Simulation summary

optB88-vdW//rev-vdW-DF2 predicts that HCHO adsorbate on D0₂₃-type ZrAl3(110), Al termination (remark: the same calculation in rev-vdW-DF2 missed its lab check) has an E_ads (negative if bound) of -1.93 eV and a ΔE_form with CH4, H2O and H2 gases as the energy reference of 0.33 eV.

DFT (PBEsol) predicts that the band of the C-C stretch of CH bonded to two C and Ir (mixed with the bend of CH bonded to two C and Ir; the higher in wavenumber of 2 such; one mode per cell) at the reacting site after the step RuCp2 → Ru(C5H5)* + C5H5* on Ir(111) with 0.25 ML of O in fcc hollows, (2×2) (computational cell 1.0 nm² in area) (remark: such values missed their lab check in r2SCAN+rVV10; the product may have lower forms) has a harmonic normal-mode frequency of 1370 1/cm.

LAK on r²SCAN geometries gives an In atom (bonded to 5 O at 2.05 to 2.41 Å) in amorphous In-Ga-Zn-O (In:Ga:Zn = 2:3:1) (sample 4, generated by quenching, no defect introduced) (remark: such values missed their lab check, which had only other elements; a learned potential made the glass; the sign means little, as η is near 1) a ¹¹⁵In C_Q of -258 MHz.

HSE06 on r²SCAN geometries gives a Zn atom (bonded to 4 O; 3.55 Å from the defect) at an O vacancy holding one H (charge -1; as H on metal; the missing O was bonded to 2 In and 2 Zn; nearest metals Zn at 1.5 Å, In at 1.7 Å, Zn at 2.1 Å, In at 2.5 Å and In at 3.5 Å) in amorphous In-Ga-Zn oxide (In:Ga:Zn = 2:1:3) (remark: such values missed their lab check; a learned potential made the glass; it may ionize in a larger cell; metals trap two of the electrons, and in HSE06 such forms are almost never as stable as charge +1) a zinc-67 quadrupolar coupling C_Q of 27.2 MHz.

r²SCAN + transition-state theory with a kT/h prefactor predicts that an unsaturated bond on a Si atom bonded to three N atoms, close to the interface of Si3N4 on the polar faces of Al0.25Ga0.75N (5.1 Å into the amorphous Si3N4 from interface 2, the N face, (000-1), of Al0.25Ga0.75N against Si3N4, total charge 0, reaction: Si-H → bare Si + H on a nearby anion) (remark: one path at one site in one model; not checked against measurements) has a log10 of the ZPE-corrected forward rate constant in s⁻¹ at 125 °C of -12.6, a log10 of the ZPE-corrected forward rate constant in s⁻¹ at 400 °C of -1.9, a log10 of the ZPE-corrected reverse rate constant in s⁻¹ at 125 °C of 7.0 and a log10 of the ZPE-corrected reverse rate constant in s⁻¹ at 400 °C of 9.6.

DFT (r2SCAN) gives the N_O–Nb_Hf complex in monoclinic hafnium(IV) oxide in No. 14 (q = 0, 4-fold coordinated O site, host O–Hf bond lengths 2.14–2.25 Å) (remark: such values missed their lab check) a ΔEB(O 1s) relative to the perfect crystal (initial state, mean of 2 atoms 3.3 Å from the defect centre) of -0.02 eV, an O 1s initial-state CLS (binding-energy scale, perfect-crystal reference) of one atom at a distance of 3.4 Å from the defect centre of -0.01 eV, an O 1s initial-state CLS (binding-energy scale, perfect-crystal reference) of one atom at a distance of 3.7 Å from the defect centre of -0.01 eV and an O 1s initial-state CLS (binding-energy scale, perfect-crystal reference) of one atom at a distance of 4.7 Å from the defect centre of -0.10 eV.

DFT (r2SCAN) predicts that an In atom (bonded to 5 O; 2.66 Å from the defect) at an O vacancy (charge +2; the missing O was bonded to 4 In; nearest metals In at 1.7 Å, In at 2.5 Å, In at 2.7 Å, In at 2.7 Å and Zn at 3.5 Å) in amorphous indium-zinc oxide (1:1 In:Zn) (remark: not checked against measurements; a learned potential made the glass; the structure isn't a minimum in HSE06; without the cell's charged background, about 0.2 eV higher per unit of positive charge; with the core hole its sign may differ) has an initial-state In 1s core-level binding energy shift relative to the In average in the defect-free film of 0.46 eV and an initial-state ΔBE(In 1s) vs. the same atom without the defect of 0.02 eV.

transition-state theory on rev-vdW-DF2 with r²SCAN+rVV10's prefactor gives an isolated Re adatom on the bare TaC(100) surface (remark: the same calculation in r2SCAN+rVV10 missed its lab check on barriers; functionals disagree on its spin) a k_hop per path along the easiest direction (T = 25 °C) of 3.2e+07 s⁻¹, a k_hop per path along the easiest direction (T = 100 °C) of 2.4e+08 s⁻¹, a k_hop per path along the easiest direction (T = 250 °C) of 2.3e+09 s⁻¹ and a k_hop per path along the easiest direction (T = 400 °C) of 8.3e+09 s⁻¹.

r²SCAN+rVV10 predicts that TiO2-terminated tetragonal SrTiO3 (001), originally clean, after adsorbing 14.9 HCl per square nanometre (periodic surface cell, 1.21 nm² in area) (remark: a rebuilt layer, which a real surface needn't reach; from a provisional projection) has an average ICOHP of uncleaved titanium–oxygen back bonds before the surface is modified (raised surface Ti with 2 added Cl attached) of -4.84 eV and an ICOHP on the modified surface averaged over the intact backbonds to O neighbors of a raised surface Ti bearing 2 added Cl of -4.63 eV.

HSE06 on r²SCAN geometries gives an O atom (bonded to 2 In and 2 Zn; 3.61 Å from the defect) at interstitial H (charge -1; as a hydroxyl; nearest metals Zn at 2.3 Å, Zn at 2.4 Å, In at 2.5 Å, Zn at 2.7 Å and Ga at 2.8 Å) in amorphous In-Ga-Zn-O (In:Ga:Zn = 5:1:3) (remark: such values missed their lab check; a learned potential made the glass; the structure isn't a minimum in HSE06; it may ionize in a larger cell; metals trap two of the electrons, and in HSE06 such forms are almost never as stable as charge +1; includes a lasting rearrangement of the glass; the sign means little, as η is near 1) a nuclear quadrupole coupling constant C_Q of ¹⁷O of 2.79 MHz.

hybrid DFT (HSE06) predicts that defect complex of an oxygen vacancy and an added hydrogen atom near the a-ZrO2/a-Al2O3 heterointerface (a-ZrO2 side of interface 1, d = 5.4 Å) (remark: one site in one model; the passivant doesn't stay bonded at the defect) has a net spin magnetic moment in charge state +3 of 0.00 μB, a shortest interatomic distance from the H atom to a bonded neighbour, O, charge state +3 of 0.966 Å and an IAO-based partial atomic charge on H at total charge +3 of 0.38 e.

PBEsol ΔSCF on HSE06 geometries gives a Si atom (bonded to 1 O at 1.66 Å, 2 Si at 2.36 to 2.61 Å and 1 Ge at 2.40 Å; 1.4 Å from the defect's centre; 0.8 Å into the Si0.5Ge0.5 from the interface) at an O vacancy (charge 0; 0.4 Å into the Si0.5Ge0.5 from the interface) in a stack of SiO2 on Si0.5Ge0.5(001) strained to Si (remark: atoms' shifts narrowly missed their lab check; one small model of the interface; the alloy is an ordered stand-in; the frozen core made Si's shifts 12% too large in test molecules) a change in the same atom's Si 2p binding energy on introducing the defect of -0.57 eV, an initial-state contribution to the Si 2p core-level shift relative to the same atom without the defect of -0.09 eV and a final-state contribution to the Si 2p core-level shift relative to the same atom without the defect of -0.48 eV.